HSE06 predicts that BaPO$_{3}$ (Fm$\bar{3}$m, #225) has a mass density of 6.106 g/cm³, a mean NN distance of 2.001 Å, a length of lattice vector a of 7.778 Å and a mean distance between the phosphorus site and the 6 closest atoms of 1.945 Å.